Simulation summary

With r²SCAN, we obtain for Sc6Sn2O (P-3m1, No. 164) a density of states N(E) averaged over approximately EF ± 0.2 eV of 1.169 states/eV per atom.